First-principles data

trigonal CaIr$_{2}$O$_{6}$ in P$\bar{3}$1m, trigonal | MVS | DOS near E$_{F}$ (about ±0.2 eV) 0.465 states/eV per atom | spin polarisation near the Fermi level -92.22 % | maximum site-projected spin moment 1.100 μ_B
monoclinic Ag$_{2}$Al(010) surface in P2$_{1}$/m, monoclinic, slab thickness = 6.0 Å | DFT (LDA) | DOS near E$_{F}$ (about ±0.2 eV) 0.324 states/eV per atom
cubic VCr$_{2}$Mn(110) surface in F$\bar{4}$3m, cubic, slab thickness = 4.0 Å | r²SCAN+rVV10 (remark: doubtful: the run may have ended in a false, metastable or unconverged electronic or spin state) | DOS near E$_{F}$ (about ±0.2 eV) 0.956 states/eV per atom | spin polarisation near the Fermi level -6.71 % | maximum site-projected spin moment 3.949 μ_B
tetragonal Ti$_{4}$SiBi$_{2}$(101) surface in I4/mcm, tetragonal, slab thickness = 8.9 Å | DFT-PBEsol | DOS near E$_{F}$ (about ±0.2 eV) 1.250 states/eV per atom
CuAl2-type Ta2Ni in I4/mcm, (100) surface, 6.2 Å film | DFT-PBEsol | DOS near E$_{F}$ (about ±0.2 eV) 1.198 states/eV per atom
MgTaRh2 in P4/mmm, (110) surface, 4.3 Å film | DFT-HSE06 | DOS near E$_{F}$ (about ±0.2 eV) 0.611 states/eV per atom
ZrAuGa, (11$\bar{2}$0) slab, ≈9 Å thick, Au → Zn substitution at the outermost Au sites | DFT-PBEsol | DOS near E$_{F}$ (about ±0.2 eV) 0.809 states/eV per atom
TiRuRhZn, (110) slab, ≈9-Å-thick layer | vdW-DF-cx | DOS near E$_{F}$ (about ±0.2 eV) 0.627 states/eV per atom
TiMnIrZn, (110) slab, ≈8 Å thick, Ti → Zr substitution at the outermost Ti sites | DFT-PBEsol | DOS near E$_{F}$ (about ±0.2 eV) 0.852 states/eV per atom | spin polarisation near the Fermi level -54.85 % | maximum site-projected spin moment 3.130 μ_B
tetragonal TaNb$_{2}$Al(110) surface in P4/mmm, tetragonal, slab thickness = 7.2 Å | optPBE-vdW | DOS near E$_{F}$ (about ±0.2 eV) 1.207 states/eV per atom
monoclinic Pd$_{4}$AuIn(100) surface in C2/m, monoclinic, slab thickness = 8.4 Å | DFT-PBEsol | DOS near E$_{F}$ (about ±0.2 eV) 0.759 states/eV per atom
trigonal BaGa$_{2}$Ge$_{2}$ in P$\bar{3}$m1, trigonal | DFT (LDA) | DOS near E$_{F}$ (about ±0.2 eV) 0.231 states/eV per atom
cubic NbGe in P2$_{1}$3, cubic | DFT-r2SCAN | DOS near E$_{F}$ (about ±0.2 eV) 0.437 states/eV per atom
trigonal PtNi$_{2}$Al$_{3}$(10$\bar{1}$0) surface in P$\bar{3}$m1, trigonal, slab thickness = 3.6 Å | DFT-r2SCAN (remark: doubtful) | DOS near E$_{F}$ (about ±0.2 eV) 0.560 states/eV per atom
rhombohedral MgPd$_{4}$Sn$_{2}$(0001) surface in R$\bar{3}$m, rhombohedral, slab thickness = 21.7 Å | DFT-HSE06 | DOS near E$_{F}$ (about ±0.2 eV) 0.360 states/eV per atom
monoclinic MoReS$_{3}$Te in Pm, monoclinic | vdW-DF2 | DOS near E$_{F}$ (about ±0.2 eV) 0.622 states/eV per atom